Simulation summary

Task: estimate the PBEsol+D3(BJ) result for Zn2SSe (No. 216).
Answer: ΔHf -0.6 eV per atom

Task: estimate the GLLB-SC result for Zn3As2S2Cl8 (No. 12).
Answer: calculated smallest valence-to-conduction band gap at the same k-point 4.104 eV